{"compound": "IrAsI", "space_group": "P-3m1", "method": "r2SCAN+D3", "crystallographic density D_x [g/cm^3]": 9.12, "E_hull (compound itself excluded from the hull) [meV/atom]": 152}
{"compound": "NbRuO4", "space_group": "Pc, #7", "method": "DFT (r2SCAN)", "crystallographic density D_x [g/cm^3]": 6.41, "crystal binding energy relative to isolated atoms [eV atom⁻¹]": 6.13}
{"compound": "CuGeTeCl", "space_group": "P3m1", "method": "DFT (r2SCAN)", "crystallographic density D_x [g/cm^3]": 4.92, "crystal binding energy relative to isolated atoms [eV atom⁻¹]": 3.13}
{"compound": "Cs2PbO3", "space_group": "Cmcm", "method": "DFT (r2SCAN)", "crystallographic density D_x [g/cm^3]": 6.37, "E_hull (compound itself excluded from the hull) [meV/atom]": -71, "crystal binding energy relative to isolated atoms [eV atom⁻¹]": 3.47}